First-principles data

hydroxylated monoclinic HfO2(001), with 7.6 bridging OH per nm², F atom (bonded to Mo; F-Mo 1.85 Å; one of 3 alike) of intact adsorbed MoF6, coverage 0.95 per nm²
functional: PBEsol ΔSCF on r2SCAN+rVV10 geometries
remark: not checked against measurements; at best metastable, as a reacted form is lower; less sure, as electrons probably drifted into a level that the hole pulls down
core-level F 1s binding-energy shift (relative to F bonded to Mo in gaseous MoF6): -3.54 eV